Simulation summary

Li5MoO5 (space group #12)
functional: r2SCAN+DMFT at 600 K with no U on the anions, paramagnetic
lowest plasmon energy ħω_p from DMFT (highest-conductivity or averaged polarization): 1.13 eV

thortveitite-type Mg2As2O7 (space group C2/m)
functional: r2SCANh
enthalpy of formation: -2.06 eV atom⁻¹

ordered Ga0.5Al0.5N (space group #156)
functional: r2SCAN+rVV10
maximum directional lattice thermal conductivity at 300 K from the Boltzmann transport equation with r2SCAN: 220.40 W m⁻¹ K⁻¹

MgV2O5 (space group #63)
functional: r2SCAN+DMFT at 600 K with no U on the anions, paramagnetic, at long wavelengths
zero-frequency electronic refractive index n(0) within DMFT: 2.07

Fe3Ni13 (space group P4/mmm)
functional: DFT-r2SCAN
maximum on-site magnetic moment: 3.18 Bohr magnetons
saturation magnetization: 1.25 T
Fermi-level spin polarization magnitude: 63 %
energy advantage of parallel spin alignment over the best alternative arrangement: 17 meV per magnetic atom

ordered Mg0.5Zn0.5S (space group #33), wavelength: 355, thickness: 2000, diameter: 80, bias: 5, gap: HSE06, bands: semilocal
functional: AMSET (on r2SCAN's bands)
μe in the photodiode: 179.0 cm²/(V s)
photodiode hole mobility μh: 8.9 cm²/(V s)

MgRu2Si2 (space group I4/mmm)
functional: DFT-r2SCAN
shear elastic modulus: 57 GPa
E-modulus: 153 GPa

AgHgO2 (space group #14)
functional: r2SCAN+rVV10
volumetric mass density: 9.62 g/cm3
formation energy with respect to competing phases: 19 meV atom⁻¹
atomisation energy per atom: 2.70 eV atom⁻¹
N(EF): 0.22 per eV per atom

Ag2HgGeS4 (space group #7)
functional: r2SCAN+rVV10
incompressibility: 59 GPa

Ca2Sn3O8 (space group #12)
functional: r2SCAN+rVV10
shear elastic modulus: 52 GPa
E-modulus: 136 GPa

Sc3Ga3Al (space group #63)
functional: DFT-r2SCAN
net spin moment: 0.00 μB/atom

Ba2SnSe3F2 (space group #62)
functional: Boltzmann equation in r2SCAN
fractional contribution of intermode tunnelling to κph at T = 300 K from the phonon Boltzmann equation in r2SCAN: 11.63 %
κL,max/κL,min (r2SCAN, 300 K): 1.45
lattice thermal conductivity along the least conductive direction at 300 K (r2SCAN): 1.37 W m⁻¹ K⁻¹
mode-averaged phonon linewidth normalized by frequency at 300 K with the r2SCAN meta-GGA: 2.2 %
directionally averaged lattice thermal conductivity κL at 300 K from the r2SCAN phonon BTE: 1.65 W m⁻¹ K⁻¹

epsilon-Fe3Ge
functional: DFT-r2SCAN
enthalpy of formation: -0.04 eV atom⁻¹

BaGe2P2 (space group #105)
functional: r2SCAN+rVV10
net spin moment: 0.00 μB/atom

Ca2PdGe3 (space group #191)
functional: phonons alone in r2SCAN, at 300 K
r2SCAN electron mean free path at 300 K, including any spin-orbit correction: 11.5 nm
intrinsic (phonon-limited) resistivity ρ at 300 K: 30.43 μΩ·cm

Ba6CeO8 (space group #225)
functional: DFT-r2SCAN
shear elastic modulus: 37 GPa
E-modulus: 96 GPa

rhombohedral BiFeO3 (space group R3c), gap: own, wavelength: 365, period: 100, width: 30, height: 150
functional: Meep, on r2SCAN+U
extinction ratio of the wire grid at 365 nm: 11.3 dB
wire grid polarizer transmission (365 nm): 79 %

Ga4GeSb2S (space group #121)
functional: derived from AMSET without the carriers' screening of phonons (r2SCAN's bands fitted to HSE06's, with spin-orbit coupling), and from the phonons' Boltzmann equation (r2SCAN+rVV10)
peak p-type ZT at 600 K with the lattice thermal conductivity scaled from 300 K: 0.373

La2Ni2Ag(010) (space group #65), NSP calculation
functional: DFT-r2SCAN
WF: 3.49 eV

CaMg2As2 (space group #164)
functional: DFT-r2SCAN
splitting between the lowest and next conduction bands at the conduction band minimum: 2.06 eV
minimum splitting between the top two valence bands near the VBM: 0.06 eV
smallest principal effective mass of holes: 0.20 m₀
mh* along the heaviest direction: 1.04 m₀
abs(Ev↑ − Ev↓): 0.00 eV
splitting between the top two valence bands at the VBM: 0.14 eV

AcN (space group #186)
functional: Boltzmann equation in the hybrid HSE06
off-diagonal fraction κOD/κL at 300 K from phonon Boltzmann transport at the HSE06 level: 0.13 %
ratio of maximum to minimum directional lattice thermal conductivity at 300 K from the Boltzmann transport equation with HSE06: 1.29
κL along the lowest-κL direction (HSE06, 300 K): 31.7 W m⁻¹ K⁻¹
average phonon linewidth as a percentage of frequency at 300 K from a BTE calculation at the HSE06 level: 0.64 %
average κL at 300 K (HSE06, BTE): 34.71 W m⁻¹ K⁻¹

Pb2ScSbO6 (space group #15)
functional: Boltzmann equation in r2SCAN
mean relative spectral width of the phonon modes at 300 K from Boltzmann transport theory at the r²SCAN level: 8.50 %

YNi4In6 (space group #187), spin-orbit: if heavy
functional: r2SCAN with the coupling to phonons
Sommerfeld coefficient γ (r2SCAN, SOC-corrected where applicable): 20.30 mJ/(mol K²)

BaSrCeZrO6 (space group #2)
functional: DFT-r2SCAN
κ_lat along the highest-conductivity axis (T = 300 K, r²SCAN): 1.73 W m⁻¹ K⁻¹